DFT results

formula & space group & functional & remark & phonon-limited electron mean free path at 295 K along the a axis, calculated as ρλ divided by the phonon-limited resistivity [nm] & electron mean free path in the b direction at 295 K, as the ρλ product over the electron-phonon resistivity [nm] & electron mean free path in the c direction at 295 K, as the ρλ product over the electron-phonon resistivity [nm] & current-weighted electron mean free path along the a axis at 295 K [nm] & electron mean free path along [010], weighted by contribution to the current, at 295 K [nm] & λ$_{e}$ along c (current-weighted, T = 295 K) [nm] \\
\hline
Co$_{2}$MoB$_{4}$ & Immm, no. 71 & r2SCAN with spin–orbit coupling + Boltzmann transport & the same calculation in r2SCAN missed its lab check & 12.8 & 12.7 & 14.9 & 14.7 & 14.1 & 16.0 \\